[DD-RSH-CAM] YAG (Y3Al5O12) (Ia-3d), Mo on Al's site, site 16a at 0 0 0: spectral width of the emission at room temperature (h⁺ capture, initial q = 0) = 0.76 eV
[DD-RSH-CAM] SrCuScSe2S (Cmcm), La on Sr's site (remark: further charges may be stable): (0/+) level relative to the valence band maximum = 1.99 eV, donor ionization energy (0/+) = 0.03 eV
[r2SCAN+rVV10 with HSE06 band edges] orthorhombic CsAgCl2, interstitial Cl (Cl_{i}) (remark: further charges may be stable): acceptor ionization energy (-/0) = 1.72 eV, (-/0) level's depth below the conduction band minimum = 2.07 eV
[HSE06] Si2N2O (Cmc21), vacancy of N next to a vacancy of Si (remark: v_N–v_Si(-3) can rearrange into a lower defect; v_N–v_Si(-3) may not be converged; v_N–v_Si can rearrange into a lower defect; shallow levels aren't counted): minimum stable charge = -3 e